When the mean line of the regular Al atoms inside the amorphous Al2O3 in a stack of Al2O3 on the In-terminated (001) face of InP is calculated with PBEsol ΔSCF on HSE06 geometries (remark: one small model of the interface), the core-level Al 2p binding energy (from the valence band maximum of InP, calibrated to one measured line) is 73.84 eV.
We ran HSE06 on r²SCAN geometries on heavily doped β-Ga2O3 (C2/m) in which Sn occupies 2.5% of the Ga positions (N_Sn = 9.5×10²⁰ cm⁻³) (periodic array of neutral dopants, site beside 6 O, at the undoped r2SCAN lattice, no spin-orbit coupling) (remark: not checked against measurements) and found that its dopant scattering potential for electrons (rms matrix element times cell volume, between states 0.67 Å⁻¹ apart and 1.19 eV from the band edge) is 100 eV Å³.